With MACE-MPA-0 (machine-learned potential), we obtain for Ni7Nb (space group Fm-3m, #225) a lowest optical phonon frequency at Γ (imaginary shown as negative) of 96.26 cm⁻¹.

Calculations on K2I3BrF2 (space group I4mm) with PBEsol yield a lowest optical phonon frequency at Γ (imaginary shown as negative) of 37.03 cm⁻¹.

With EAM (force field), we obtain for Ti7Pt (space group Fm-3m, #225) a lowest optical phonon frequency at Γ (imaginary shown as negative) of 72.24 cm⁻¹.

With vdW-DF2, we obtain for Al5InPSb5 (space group P3m1, #156) a lowest optical phonon frequency at Γ (imaginary shown as negative) of 28.80 cm⁻¹.

Calculations on AuK5P2 (space group R-3m, #166) with PBEsol yield a lowest optical phonon frequency at Γ (imaginary shown as negative) of 50.95 cm⁻¹.

Calculations on barium gallate (space group Pnma, #62) with SevenNet-0 (machine-learned potential) yield a lowest optical phonon frequency at Γ (imaginary shown as negative) of 40.27 cm⁻¹.

With HSE06, we obtain for NiCoNb (space group Cmcm, #63) a lowest optical phonon frequency at Γ (imaginary shown as negative) of 126.6 cm⁻¹.

With r2SCAN, we obtain for Ni7Rh2 (space group Fmmm, #69) a lowest optical phonon frequency at Γ (imaginary shown as negative) of 145.5 cm⁻¹.

Calculations on LiZr4 (space group C2/m, #12) with PET-OMAD-S (machine-learned potential) yield a lowest optical phonon frequency at Γ (imaginary shown as negative) of 62.17 cm⁻¹.

With HSE06, we obtain for Nb3TaMo4 (space group P4/mmm) a lowest optical phonon frequency at Γ (imaginary shown as negative) of 50.69 cm⁻¹.

With SevenNet-0 (machine-learned potential), we obtain for GaMnPdBa (space group R3m, #160) a lowest optical phonon frequency at Γ (imaginary shown as negative) of 55.14 cm⁻¹.

With N12, we obtain for Ta2Ag2MgBaO8 (space group P-3, #147) a lowest optical phonon frequency at Γ (imaginary shown as negative) of -43.31 cm⁻¹.

With PET-OMat-S (machine-learned potential), we obtain for Hf2FeKO6 (space group Amm2, #38) (remark: not the ground state) a lowest optical phonon frequency at Γ (imaginary shown as negative) of 52.51 cm⁻¹.

Calculations on Sn2AgNi4Sb (space group I4/mmm, #139) with PET-OMat-S (machine-learned potential) yield a lowest optical phonon frequency at Γ (imaginary shown as negative) of -91.94 cm⁻¹.

Calculations on ZrSr2O2S2 (space group I4/mmm, #139) with SevenNet-0 (machine-learned potential) yield a lowest optical phonon frequency at Γ (imaginary shown as negative) of 76.81 cm⁻¹.

With MACE-MPA-0 (machine-learned potential), we obtain for Ag3CrSe4 (space group P-43m, #215) a lowest optical phonon frequency at Γ (imaginary shown as negative) of 26.72 cm⁻¹.

With SevenNet-l3i5 (machine-learned potential), we obtain for RuSi3O8 (space group Immm, #71) a lowest optical phonon frequency at Γ (imaginary shown as negative) of 182.6 cm⁻¹.

With MACE-MPA-0 (machine-learned potential), we obtain for Sn8GaN4 (space group I4/m) a lowest optical phonon frequency at Γ (imaginary shown as negative) of -51.81 cm⁻¹.

Calculations on TiW2SiC4 (space group P3m1, #156) with PET-MAD-S 1.6 (machine-learned potential) yield a lowest optical phonon frequency at Γ (imaginary shown as negative) of 67.34 cm⁻¹.

With r2SCAN, we obtain for Zn3Sn (space group Pm-3m, #221) a lowest optical phonon frequency at Γ (imaginary shown as negative) of 17.53 cm⁻¹.

Calculations on SiSn (space group P63mc, #186) (+2% (0001) biaxial strain) with r2SCAN yield a lowest optical phonon frequency at Γ (imaginary shown as negative) of 51.63 cm⁻¹.

With PET-OMat-S (machine-learned potential), we obtain for Ti2FeVMn4N2 (space group I4/mmm, #139) a lowest optical phonon frequency at Γ (imaginary shown as negative) of 133.6 cm⁻¹.

Calculations on Ti5Cr3 (space group P4/mmm) with PET-OMat-S (machine-learned potential) yield a lowest optical phonon frequency at Γ (imaginary shown as negative) of 42.12 cm⁻¹.

With Stillinger-Weber (force field), we obtain for ZnCd2S2Se (space group P3m1, #156) a lowest optical phonon frequency at Γ (imaginary shown as negative) of 72.71 cm⁻¹.

With PBEsol, we obtain for tin ditelluride (space group P-3m1, #164) a lowest optical phonon frequency at Γ (imaginary shown as negative) of 104.9 cm⁻¹.

With EAM (force field), we obtain for Mg2AgAl (space group P63/mmc) a lowest optical phonon frequency at Γ (imaginary shown as negative) of -70.79 cm⁻¹.

With WC, we obtain for InScPo2 (space group P-3m1, #164) a lowest optical phonon frequency at Γ (imaginary shown as negative) of 51.69 cm⁻¹.

Calculations on CaHfN2 (space group Pmmn) with BLYP yield a lowest optical phonon frequency at Γ (imaginary shown as negative) of -36.93 cm⁻¹.

With HSE12, we obtain for Cd2CaS3 (space group C2/m, #12) a lowest optical phonon frequency at Γ (imaginary shown as negative) of 67.47 cm⁻¹.

With SevenNet-0 (machine-learned potential), we obtain for Pb2HgSTe2 (space group I4/mmm) a lowest optical phonon frequency at Γ (imaginary shown as negative) of -73.65 cm⁻¹.

With SevenNet-l3i5 (machine-learned potential), we obtain for FeAg8 (space group I4/mmm, #139) (remark: not the ground state) a lowest optical phonon frequency at Γ (imaginary shown as negative) of 81.83 cm⁻¹.

Calculations on La3NbO7 (space group Pnma) (+2.4% biaxial strain in the (100) plane, other dimensions held) with r2SCAN yield a lowest optical phonon frequency at Γ (imaginary shown as negative) of 53.68 cm⁻¹, a relative permittivity εr (electronic contribution, averaged over directions) of 4.494 and a static refractive index n(0) averaged over directions of 2.120.